* Sc₃AlO (P6₃/mmc, hexagonal): r2SCAN field gradient Vzz (Sc) -1.88 ×10²¹ V/m², field gradient's asymmetry (Sc) 0.67, quadrupole coupling size (Sc) 9.98 MHz, highest NQR line (Sc) 2.04 MHz, field gradient Vzz (Al) 0.34 ×10²¹ V/m², field gradient's asymmetry (Al) 0.00
* CaMg₉Pt₂ (I4₁/amd, tetragonal): r2SCAN field gradient Vzz (Ca) -0.49 ×10²¹ V/m², field gradient's asymmetry (Ca) 0.00, quadrupole coupling size (Ca) 0.483 MHz, highest NQR line (Ca) 0.103 MHz
* Sm₃TaO₇ (C222₁, orthorhombic): r2SCAN field gradient Vzz (Ta) 27.1 ×10²¹ V/m², field gradient's asymmetry (Ta) 0.14, quadrupole coupling size (Ta) 2076 MHz, highest NQR line (Ta) 444 MHz
* RhPdAl₂ (P4/mmm, tetragonal): r2SCAN field gradient Vzz (Al) -0.92 ×10²¹ V/m², field gradient's asymmetry (Al) 0.64, quadrupole coupling size (Al) 3.27 MHz, highest NQR line (Al) 0.918 MHz
* InGaHfCl6 (P312): r2SCAN+rVV10 field gradient Vzz (Cl) 5.87 ×10²¹ V/m², field gradient's asymmetry (Cl) 0.82, quadrupole coupling size (Cl) 11.6 MHz, highest NQR line (Cl) 6.42 MHz
* Hf2ZrNiCu2Ga3 (Amm2): r2SCAN field gradient Vzz (Hf) -20.3 ×10²¹ V/m², field gradient's asymmetry (Hf) 0.27, quadrupole coupling size (Hf) 1656 MHz, highest NQR line (Hf) 352 MHz, field gradient Vzz (Zr) -8.22 ×10²¹ V/m², field gradient's asymmetry (Zr) 0.43
* CuMg₂WO₆ (P2₁/c, monoclinic): r2SCAN+U field gradient Vzz (Cu) -12.1 ×10²¹ V/m², field gradient's asymmetry (Cu) 0.16, quadrupole coupling size (Cu) 64.1 MHz, highest NQR line (Cu) 32.2 MHz, field gradient Vzz (Mg) 1.38 ×10²¹ V/m², field gradient's asymmetry (Mg) 0.74
* BaCaCuF₇ (P2₁/c, monoclinic): r2SCAN field gradient Vzz (Ba) 7.58 ×10²¹ V/m², field gradient's asymmetry (Ba) 0.29, quadrupole coupling size (Ba) 43.3 MHz, highest NQR line (Ba) 21.9 MHz, field gradient Vzz (Ca) 3.24 ×10²¹ V/m², field gradient's asymmetry (Ca) 0.22
* BaMg₃Ga₂ (Immm, orthorhombic): r2SCAN field gradient Vzz (Ba) 7.96 ×10²¹ V/m², field gradient's asymmetry (Ba) 0.53, quadrupole coupling size (Ba) 45.4 MHz, highest NQR line (Ba) 23.7 MHz
* Nb₆ZnIn (Cmmm, orthorhombic): r2SCAN field gradient Vzz (Zn) -1.17 ×10²¹ V/m², field gradient's asymmetry (Zn) 0.69, quadrupole coupling size (Zn) 3.46 MHz, highest NQR line (Zn) 0.964 MHz, field gradient Vzz (In) -3.42 ×10²¹ V/m², field gradient's asymmetry (In) 0.41
* SrO2 (I4/mmm): r2SCAN field gradient Vzz (Sr) 0.23 ×10²¹ V/m², field gradient's asymmetry (Sr) 0.00, quadrupole coupling size (Sr) 1.69 MHz, highest NQR line (Sr) 0.281 MHz, field gradient Vzz (O) 30.0 ×10²¹ V/m², field gradient's asymmetry (O) 0.00
* C₁₅H₁₂N₂OS (P1̄, triclinic): r2SCAN+rVV10 field gradient Vzz (O) -15.2 ×10²¹ V/m², field gradient's asymmetry (O) 0.13, quadrupole coupling size (O) 9.40 MHz, highest NQR line (O) 2.81 MHz, field gradient Vzz (S) 21.1 ×10²¹ V/m², field gradient's asymmetry (S) 0.74
* Sc2Pd5Pt (Pbam): r2SCAN field gradient Vzz (Sc) 0.33 ×10²¹ V/m², field gradient's asymmetry (Sc) 0.07, quadrupole coupling size (Sc) 1.78 MHz, highest NQR line (Sc) 0.380 MHz
* Tl₂MnGeSe₄ (I4̄2m, tetragonal): r2SCAN+rVV10 field gradient Vzz (Ge) -0.36 ×10²¹ V/m², field gradient's asymmetry (Ge) 0.00, quadrupole coupling size (Ge) 1.71 MHz, highest NQR line (Ge) 0.285 MHz, field gradient Vzz (Se) 29.4 ×10²¹ V/m², field gradient's asymmetry (Se) 0.07
* Th3As2N2 (C2/m): r2SCAN field gradient Vzz (As) 10.0 ×10²¹ V/m², field gradient's asymmetry (As) 0.19, quadrupole coupling size (As) 75.3 MHz, highest NQR line (As) 37.9 MHz, field gradient Vzz (N) -0.70 ×10²¹ V/m², field gradient's asymmetry (N) 0.76
* C₈H₃B₂Br₄MnO₃ (P1̄, triclinic): r2SCAN+rVV10 field gradient Vzz (Mn) 5.79 ×10²¹ V/m², field gradient's asymmetry (Mn) 0.52, quadrupole coupling size (Mn) 46.2 MHz, highest NQR line (Mn) 13.2 MHz
* TlCaVCl6 (P312): r2SCAN+U+rVV10 field gradient Vzz (Tl) -4.16 ×10²¹ V/m², field gradient's asymmetry (Tl) 0.00, field gradient Vzz (Ca) 1.29 ×10²¹ V/m², field gradient's asymmetry (Ca) 0.00, quadrupole coupling size (Ca) 1.27 MHz, highest NQR line (Ca) 0.272 MHz
* Fr₂NaAl₃F₁₂ (R3̄m, rhombohedral): r2SCAN field gradient Vzz (Al) -2.81 ×10²¹ V/m², field gradient's asymmetry (Al) 0.07, quadrupole coupling size (Al) 9.97 MHz, highest NQR line (Al) 2.99 MHz
* CeScNi2Ge2 (P-3m1): r2SCAN field gradient Vzz (Sc) 1.47 ×10²¹ V/m², field gradient's asymmetry (Sc) 0.01, quadrupole coupling size (Sc) 7.81 MHz, highest NQR line (Sc) 1.67 MHz, field gradient Vzz (Ni) 4.15 ×10²¹ V/m², field gradient's asymmetry (Ni) 0.00
* CdSb2 (I4122): r2SCAN+rVV10 field gradient Vzz (Cd) 4.61 ×10²¹ V/m², field gradient's asymmetry (Cd) 0.23, field gradient Vzz (Sb) -19.2 ×10²¹ V/m², field gradient's asymmetry (Sb) 0.86, quadrupole coupling size (Sb) 253 MHz, highest NQR line (Sb) 68.4 MHz
* HgAsS₂Br (P2₁/m, monoclinic): r2SCAN+rVV10 field gradient Vzz (As) -17.6 ×10²¹ V/m², field gradient's asymmetry (As) 0.68, quadrupole coupling size (As) 132 MHz, highest NQR line (As) 71.1 MHz, field gradient Vzz (Br) 40.0 ×10²¹ V/m², field gradient's asymmetry (Br) 0.04
* Ga₃AsS₃ (Cm, monoclinic): r2SCAN field gradient Vzz (As) -5.25 ×10²¹ V/m², field gradient's asymmetry (As) 0.77, quadrupole coupling size (As) 39.5 MHz, highest NQR line (As) 21.6 MHz
* Ba(BF4)2 (C2/m): r2SCAN field gradient Vzz (Ba) 9.49 ×10²¹ V/m², field gradient's asymmetry (Ba) 0.79, quadrupole coupling size (Ba) 54.2 MHz, highest NQR line (Ba) 29.8 MHz, field gradient Vzz (B) 0.171 ×10²¹ V/m², field gradient's asymmetry (B) 0.85
* Ca3Mg2Zn (P4/mmm): r2SCAN field gradient Vzz (Mg) -0.13 ×10²¹ V/m², field gradient's asymmetry (Mg) 0.00, quadrupole coupling size (Mg) 0.607 MHz, highest NQR line (Mg) 0.182 MHz, field gradient Vzz (Zn) -0.07 ×10²¹ V/m², field gradient's asymmetry (Zn) 0.00